Simulation summary

Crystal; Case; Method; Remark; log10 of the net rate per site in s⁻¹ at 250 °C, for this reaction in the absence of competing ones; log10 of the net rate per site in s⁻¹ at 400 °C, for this reaction in the absence of competing ones; log10 of the net rate per site in s⁻¹ at 550 °C, for this reaction in the absence of competing ones
dehydrated a-SiO2 (1.4 free OH nm⁻², strained and exposed Si); "reaction [C4H9S]* + MoO2Cl2 → Cl* + [C4H9S]MoO2Cl at a full inhibitor layer of butanethiol (bound by BuSH → C4H9S* + H*; 0.7 per nm²), in-plane cell area 1.45 nm², pressure of the gas 10 Pa"; transition-state theory on optB88-vdW//r2SCAN+rVV10; "not checked against measurements; one patch of a glass that a learned potential made; the slab has a lower form; with estimated vibrations"; -4.3; -3.5; -3.0